Calculated properties

crystal; space group; case; functional; result
RbBrF2; R-3m; -; r²SCAN+D3(BJ); reciprocal of the direction-averaged inverse hole effective mass 2.764 m₀
CrIr5; Cmmm; -; PBEsol; incompressibility 362 GPa
CSi2; Imm2; -; LDA; atomic volume 13 Å^3/atom
InTi5; P-62m; (0001) plane strained biaxially by -1%; SevenNet-l3i5 (machine-learned potential); softest optical mode frequency at q = 0 (negative if unstable) 59.32 cm^-1
HSeTl; P-1; -; HSE06+D3(BJ); incompressibility 14 GPa
Ge2Sn4Se5Te; P3m1; -1.5% biaxial strain in the (11-20) plane; N12; atomic volume 26 Å^3/atom
AlCu2GaSTe3; P1; -; LDA; electron band mass 0.09 m₀
CdCu2GeS2Se2; Fmm2; -; HSE06; softest optical mode frequency at q = 0 (negative if unstable) 55.07 cm^-1